Computed values

Compound	Space group	System	Theory	Remark	ΔEf [eV]
InSbSSe₂	-	neutral Se on the In site (Se(In)) in a sheet, 35-atom simulation cell, with respect to the elemental phases	DFT (PBEsol)	doubtful: the cell isn't fully relaxed	2.18
Pt₂Zr₂Sr	No. 139	neutral Zr self-interstitial (Zrᵢ), 25-atom simulation cell, with respect to the elemental phases	DFT (r2SCAN)	-	2.66
AuRu₂Sc₃	No. 123	neutral Sc vacancy (V(Sc)) (13-fold site), 24-atom simulation cell, with respect to the elemental phases	DFT (PBEsol)	doubtful	3.69
IrLa₄Se₂S	No. 10	neutral Ir vacancy (V(Ir)), 32-atom simulation cell, with respect to the elemental phases	r2SCAN+D3(BJ)-ATM	-	2.00
Mg3RuZn8	P3m1	neutral Zn vacancy (site 1 of 4), 36-atom cell, from the pure elements	DFT (r2SCAN)	-	0.90
AuCaSrSi₃	No. 69	neutral Ca on the Sr site (Ca(Sr)), 24-atom simulation cell, with respect to the elemental phases	DFT (PBEsol)	-	0.02
ZrSeTe	-	neutral Te-on-Se antisite in a sheet, 48-atom cell, from the pure elements	DFT (LDA)	doubtful: it includes the strain energy of another functional's geometry	0.78
BaAlBO3F2	P63/m	neutral F vacancy, 48-atom cell, from the pure elements	hybrid DFT (HSE06)	-	6.64